First-principles data

compound	system	theory	remark	surface distortion energy [eV]	E(adsorbate in adsorbed geometry) − E(relaxed free adsorbate) [eV]	interaction energy (E_int) of the distorted fragments, adsorbate and surface [eV]	ΔE_c,nl on adsorption (nonlocal dispersion term) [eV]
RuCp2 adsorbed on amorphous SiO2 with 2.1 OSiMe3 and 2.1 OH per nm²	coverage 0.69 per nm², intact	r²SCAN+rVV10	distant slab atoms move, so it may depend on the cell's size; one small patch, and a learned potential made the glass; the surface is metastable, as it has a lower form	0.20	0.02	-1.11	-0.62